[r²SCAN+rVV10] Na2ReBr6 (R-3): heat of formation = -1.1 eV atom⁻¹